{"formula": "single Cu interstitial in amorphous sp² BN", "case": "charge -1, Fermi level at mid-gap, mean over cells' lowest sites", "xc": "r²SCAN", "remark": "not checked against measurements; the glass is a bond-switching model; the glass settled further in some cells", "solution energy (against bulk Cu) [eV]": 1.68, "solution energy (against a free Cu atom) [eV]": -2.22}
{"formula": "amorphous SiO2 of ordinary density, built by bond switching", "case": "one triplet O2 molecule, at one cell's lowest site, centred 3.15 Å from the nearest atom of the undisturbed glass, closest contact O to O 3.14 Å", "xc": "r2SCAN+rVV10", "remark": "not checked against measurements; the glass is a bond-switching model; the search can miss sites where the gas takes an electron or reacts", "solution energy (from the free gas, negative if bound) [eV]": -0.31, "zero-point correction to the solution energy [eV]": 0.02}